Computed values

Compound, Space group, System, Method, Remark, Result, measured
the gas-phase dissociative electron attachment e⁻ + VO2Cl → VOCl + O⁻, -, -, PBE0-D3(BJ)//ωB97X-D3(BJ), not checked against measurements, reaction threshold energy from thermochemistry at 0 K 3.68 eV, -
aqueous [Ti(C6H4O2)2(H2O)2], -, "distorted octahedral, singlet, ligand bound by 4 phenolic O; ligand, in any protonation state: catecholate", ωB97M-V/SMD//B3LYP-D4 with no outer waters, -, lowest Wiberg bond order from Ti to the ligand's phenolic O 0.69; highest Wiberg bond order from Ti to the ligand's phenolic O 0.83; min. Ti–O(aqua) Wiberg bond order (WBO) 0.31; WBI_max(Ti–OH₂) 0.33, -
Si(100)-(2×1) with Cl-saturated dimers (1 Cl on each dimer Si), -, "one impact of a neutral 15 eV Ar atom, incident along the normal, aimed at a point 0.1 Å from the middle of the widest gap between the top atoms, on a line that passes 1.90 Å from Si 1.2 Å below the top and 0.15 Å from Si 2.5 Å below the top, slab at 0 K, depths below the host's highest atom, negative above it", r2SCAN molecular dynamics, "the total energy wasn't well conserved; one trajectory, not a mean", projectile kinetic energy E_k at time 533.4 fs 1.33 eV, -
gas-phase reaction Ir(thd)(cod) → Ir(thd) + cod, -, "cod: 1,5-cyclooctadiene, thd: 2,2,6,6-tetramethyl-3,5-heptanedionato", a collision-limit estimate on r2SCAN-D4//PBE0-D3(BJ), not checked against measurements, "maximum possible log10 k∞ at 200 °C, k∞ in s⁻¹ -33.7; maximum possible log10 k∞ at 300 °C, k∞ in s⁻¹ -24.1; maximum possible log10 k∞ at 400 °C, k∞ in s⁻¹ -17.4", -
w-aluminum nitride, -, "chromium at the aluminum position (CrAl), atoms exchanged with reservoirs of the pure elements", HSE06 hybrid DFT, a hybrid suits this metal reservoir poorly; not checked against measurements, ΔE_f(q = -2) with the Fermi energy at the VBM 11.75 eV, -
clean platinum (111) surface, -, "reaction Ru(tmm)(CO)3 → Ru(tmm)(CO)2* + CO* (Ru(tmm)(CO)3 = tricarbonyl(trimethylenemethane)ruthenium), 1.07 nm² supercell", r2SCAN+rVV10, this method missed its lab check on barriers; its electronic state is in doubt, ΔE‡ relative to the separated reactants -3.70 eV, -
α-pentatantalum trisilicide, -, -, r2SCAN+rVV10//rev-vdW-DF2, -, formation energy per atom -0.68 eV per atom, formation enthalpy -76 kcal/mol (298 K)
bare Cu(111) substrate, -, "ordered monolayer of C6H6O (R-OH → RO* + ½ H2, R = phenyl), coverage 3.64 molecules nm⁻², 1 per surface cell", optB88-vdW on rev-vdW-DF2 geometries, this kind of calculation missed its lab check; such changes were mostly too negative; noisy by about 0.05 eV, work function change upon coating -0.52 eV, -
clean tungsten (110) surface, -, "reaction Hf(NMe2)4 → C8H23HfN4* + H* (by C-H scission; Hf(NMe2)4 = tetrakis(dimethylamido)hafnium) at a full inhibitor layer of 3-hexyne (bound by hexyne → C6H9* + ½ H2; 3.4 per nm²), lateral cell area 1.48 nm², under 10 Pa of gas", transition-state theory on r2SCAN+rVV10, "not checked against measurements; a product has no bond to the surface, and might desorb; an unconfirmed saddle; assumes that the H is carried off; with estimated vibrations", "log10 of the net rate per site in s⁻¹ at 150 °C, ignoring competing reactions -17.9; log10 of the net rate per site in s⁻¹ at 250 °C, ignoring competing reactions -15.8; log10 of the net rate per site in s⁻¹ at 350 °C, ignoring competing reactions -14.3", -
amorphous In-Ga-Zn oxide (In:Ga:Zn = 3:1:2), -, "O atom (neighbours Ga at 1.87 Å (which has 4 O), Zn at 1.98 Å (4 O), Zn at 1.99 Å (4 O), In at 2.54 Å (4 O); 3.35 Å from the defect) at an O vacancy (charge 0; the missing O was bonded to 2 In and 1 Ga; nearest metals Ga at 1.5 Å, In at 1.8 Å, In at 2.5 Å, Ga at 3.4 Å and Zn at 3.5 Å)", HSE06 ΔSCF on r2SCAN geometries, not checked against measurements; a learned potential made the glass, ΔBE(O 1s) relative to the O mean in the defect-free film 0.38 eV, -
wurtzite zinc oxide, -, "phosphorus at the oxygen position (PO), -1 charge state, 1 × 10²⁰ defects per cm³, excluding scattering by free carriers, isotropic average", PBEsol (partly with r2SCAN force constants) + T-matrix and Boltzmann transport, the same calculation in r2SCAN missed its lab check on dopants that give free carriers; the defect's scattering is probably a little low; the change in the bonds probably reaches beyond the atoms calculated, κ_lat at 300 K with boundary scattering (L = 20 nm) 8.59 W/(m·K); κ_lat at 300 K with boundary scattering (L = 100 nm) 15.2 W/(m·K); κ_lat at 300 K with boundary scattering (L = 1000 nm) 23.3 W/(m·K), -
clean α-Al2O3(0001) surface, -, "C atom (bonded to 3 H and Si; C-Si 1.85 Å) of intact adsorbed SiMe2(NMe2)2, 0.73 nm⁻² coverage", PBEsol ΔSCF on r2SCAN+rVV10 geometries, "its lab check passed, but had no case like this; at best metastable, as a reacted form is lower", "C 1s BE (vs. E_vac of the adsorbate-free surface, one-point calibration to experiment) 289.65 eV", -
0.25 ML O(hcp)/Ru(0001)-(2×2), -, "reacted SiH4 (split into SiH2 (on Ru) and 2 × H (on Ru)), 0.99 nm⁻² coverage", r2SCAN on r2SCAN+rVV10 geometries, other products may be lower, electron work function (EWF) with adsorbate 4.96 eV, -
gaseous As4, -, name: tetraarsenic, ωB97M-V//ωB97X-D3(BJ), -, vertical ionisation energy (VIE) 8.75 eV; adiabatic ionization potential 8.29 eV, -
polar dissociation of an isolated MnI(CO)2 molecule to MnI(CO)⁻ and CO⁺ by electron impact, -, -, PBE0-D3(BJ)//ωB97X-D3(BJ), not checked against measurements, reaction threshold energy from thermochemistry at 0 K 13.38 eV, -
gaseous ZrCpMe, -, name: (cyclopentadienyl)(methyl)zirconium, PBE0-D3(BJ)//ωB97X-D3(BJ), not checked against measurements, vertical ionisation energy (VIE) 5.92 eV; adiabatic ionization potential 5.74 eV; VEA 0.48 eV, -
amorphous In-Ga-Zn oxide (In:Ga:Zn = 4:2:3), -, "Zn atom (bonded to 4 O; 3.92 Å from the defect) at interstitial H (charge -1; as a hydroxyl; nearest metals Zn at 2.4 Å, Zn at 2.4 Å, Ga at 2.5 Å, Zn at 2.6 Å and Ga at 2.8 Å)", r2SCAN meta-GGA, "not checked against measurements; a learned potential made the glass; it may ionize in a larger cell; metals trap two of the electrons, and in HSE06 such forms are almost never as stable as charge +1; without the cell's charged background, about 0.2 eV higher per unit of positive charge; with the core hole its sign may differ", initial-state Zn 1s core-level shift (CLS) from the mean Zn binding energy in the defect-free film -0.24 eV; initial-state Zn 1s core-level shift (CLS) from the same atom's binding energy in the pristine structure -0.18 eV, -
rhodium, Fm-3m, "loosely packed step along the [11-2] direction on the (111) facet, stepped (243) face without reconstruction, monolayer steps, 8.0 Å terrace width, 11-coordinate Rh atom counting bonds up to 3.20 Å", DFT (PBEsol), -, "displacement u_⊥ from the bulk lattice site (normal to the vicinal plane, positive outwards) 0.04 Å; average relative bond-length change Δd/d_bulk -0.2 %; mean energy of the filled d states (E_F set to zero) -2.92 eV", -
monoclinic HfO2, P21/c, "Tc on Hf's site, net spin 1 μB at charge -2 and 0 μB at charge -3", r2SCAN meta-GGA, one charge is never the lowest (negative U); a lower electronic state was found; such values missed their lab check, "lattice relaxation energy in charge state -2, starting from the relaxed structure of charge state -3 1.26 eV; lattice relaxation energy in charge state -3, starting from the relaxed structure of charge state -2 1.21 eV", -
clean molybdenum (110) surface, -, "inhibitor layer of trichloro(propyl)silane (bound by Si(nPr)Cl3 → SiC3H7* + 3 Cl*), 1.54 nm² periodic slab, molecular surface concentration 0.7 nm⁻²", r2SCAN+rVV10, the first product reacted further, "average Si-Mo distance in the surface bonds 2.62 Å; mean net Bader charge of the largest adsorbed fragment per molecule -0.29 e; supercell dipole moment change from the uninhibited surface, positive when the positive end points to the vacuum 0.37 e Å", -
"Si0.5Ge0.5(100), with OH on each dimer's Si and H on its Ge, on alternate sides of the row", -, "butanethiol adsorbed, 1.22 nm² supercell", HSE06-D3(BJ)//r2SCAN+rVV10, not checked against measurements; one random arrangement of the alloy, energy change on adsorption of the intact molecule (negative if bound) -0.74 eV, -
gas-phase ligand exchange WH2Cp2 + Al(CH3)2Cl → WHCp2Cl + AlH(CH3)2, -, -, r2SCAN-D4//ωB97X-D3(BJ), not checked against measurements, enthalpy of reaction at 298 K 109.2 kJ mol⁻¹, -
"amorphous multicomponent oxide with In, Ga and Zn cations in a mole ratio of 1:3:6", -, "O atom (bonded to 4 Zn at 1.98 to 2.35 Å), defect-free, melt-quenched sample 3", r2SCAN meta-GGA, "such values missed their lab check; a learned potential made the glass; the sign means little, as η is near 1", C_Q(¹⁷O) 2.51 MHz; electric field gradient asymmetry parameter 0.95, -
"N-substituted GaAs (F-43m, 1.56% N occupancy on the As site, 3.4×10²⁰ cm⁻³)", -, "regularly spaced neutral dopants, constrained to the pristine r2SCAN cell, no SO coupling", TASK on r2SCAN geometries, not checked against measurements, energy separation of the L valley from the lowest conduction band minimum in the undoped crystal 0.338 eV, -
gaseous RuO2I, -, name: iododioxoruthenium, CCSD(T)//ωB97X-D3(BJ), not checked against measurements, vertical ionisation energy (VIE) 9.66 eV; adiabatic electron affinity (AEA) 3.41 eV, -
low-density a-InGaZnO4 (ρ = 5.53 g/cm³), -, "O atom (bonded to 2 Ga and 1 Zn; 1.77 Å from the defect) at interstitial H (charge -1; as a hydroxyl; nearest metals Ga at 2.4 Å, In at 2.6 Å, In at 2.8 Å, Ga at 2.8 Å and In at 2.8 Å)", r2SCAN meta-GGA, "not checked against measurements; a learned potential made the glass; the structure isn't a minimum in HSE06; metals trap two of the electrons, and in HSE06 such forms are almost never as stable as charge +1; includes a lasting rearrangement of the glass; without the cell's charged background, about 0.2 eV higher per unit of positive charge; with the core hole its sign may differ", initial-state O 1s core-level shift (CLS) from the mean O binding energy in the defect-free film 0.23 eV; initial-state O 1s core-level shift (CLS) from the same atom's binding energy in the pristine structure 0.14 eV, -
(21-33) twin in MoP (WC prototype), -, -, DFT (PBEsol), not checked against measurements, work of separation into two free surfaces 3.22 J/m2, -
Sc on W's site in free-standing monolayer 2H-WS2, -, -, rev-vdW-DF2, such values missed their lab check, "transition level ε(-1/-2) measured from the VBM 1.91 eV; transition level ε(-1/-2) measured down from the CBM -0.04 eV; Fermi-level position of the -1/-2 charge-state transition, with the vacuum level as zero -4.02 eV", -
amorphous In-Ga-Zn oxide (In:Ga:Zn = 2:1:1), -, "O atom (bonded to 3 In; 2.88 Å from the defect) at an O vacancy (charge +2; the missing O was bonded to 3 In and 1 Zn; nearest metals In at 2.4 Å, Zn at 2.5 Å, In at 2.6 Å, In at 2.6 Å and In at 3.4 Å)", LAK on r2SCAN geometries, such values missed their lab check; a learned potential made the glass, C_Q(¹⁷O) 6.06 MHz, -
gaseous HfCl4(PMe3), -, name: tetrachloro(trimethylphosphine)hafnium, ωB97M-V//ωB97X-D3(BJ), -, "Hf 5d contribution to the orbital occupied by the extra electron at the optimized anion geometry 63 %; Cl 3p contribution to the orbital occupied by the extra electron at the optimized anion geometry 11 %; Hf 6s contribution to the orbital occupied by the extra electron at the optimized anion geometry 8 %; proportion of the added electron's orbital lying outside the occupied shells of the free atoms at the optimized anion geometry 12 %; r_rms (added-electron orbital, anion at its optimized geometry) 1.9 Å", -
gas-phase ion-pair formation e⁻ + PdCp → Pd⁺ + Cp⁻ + e⁻, -, -, ωB97M-V//ωB97X-D3(BJ), not checked against measurements; a structure keeps a stray imaginary mode, reaction threshold energy from thermochemistry at 0 K 8.22 eV, -
Pd + Sn system (two neutral atoms in free space), -, "pair energy minus the sum of the isolated-atom energies, lowest state found", scalar-relativistic LDA, not checked against measurements, pair interaction energy at an interatomic distance of 0.8 Å 629.9 eV; pair interaction energy at an interatomic distance of 0.9 Å 394.6 eV; pair interaction energy at an interatomic distance of 1 Å 253.2 eV; pair interaction energy at an interatomic distance of 1.1 Å 163.9 eV; pair interaction energy at an interatomic distance of 1.2 Å 105.5 eV; pair interaction energy at an interatomic distance of 1.3 Å 66.98 eV, -